DFT results

crystal  space group  system  theory  remark  CBM effective mass [mₑ]  experiment
W2SSe3  C2/m  -  PBE+D3(BJ)  doubtful  0.46  -
3R-MoS₂  -  -  PBEsol  -  0.66  MoS2 (P63/mmc): electron mass = 0.85 m_e (approximate, electron-doped surface layer, density of order 1e13 cm-2, ARPES)
ilmenite KSbO₃  -  -  PBE  -  0.45  -
BaPbLaPO₆  #216  -  revPBE  doubtful  0.50  -
Cd₃WN₄  #31  -  r2SCAN  -  0.74  -
Sn₃SSe₅  #146  two-dimensional crystal, 2 layers  LDA  -  0.30  -
HfZrGeSi₃N₈  #6  -  optB88-vdW  -  1.01  -
MgZn₃SnSiO₈  #160  -  PBEsol  -  0.26  -
Na₂H₆SeSO₁₀  #1  -  LDA  -  0.79  -
Sn₂GeSe₆  #148  -  MS2  -  0.27  -
BN  #187  -  GLLB-SC  -  0.85  -
Sc₄InN₅  #12  -  r2SCAN  -  0.42  -
Bi₃SbTe₆  #6  two-dimensional crystal, 2 layers  LDA  -  0.08  -
Bi₂VSbO₈  #2  -  PBE  -  0.52  -
Mg2SnGeN4  Pc  -  PBEsol  -  0.20  -
Zn₄S₃Se  #25  -  PBEsol  -  0.15  -
SnPb₃O₄  #107  two-dimensional crystal, 1 layer  r2SCAN+rVV10  -  0.47  -
quartz-type GeO₂  -  -  PBEsol  -  0.40  -
Ga4AlAs4Sb  Cm  -  r2SCAN  -  0.06  -
Sr₃ZrHfTiO₉  #38  -  r2SCAN  -  0.80  -
W₂MoS₃Se₃  #8  -  r2SCAN+rVV10  doubtful  0.54  -
InSe  #160  two-dimensional crystal, 2 layers  PBEsol+D3  -  0.14  -
Sn₂SiGeO₈  #47  -  PBE  -  0.22  -
Sb2NbVO10  Pm  -  SCAN  doubtful  0.61  -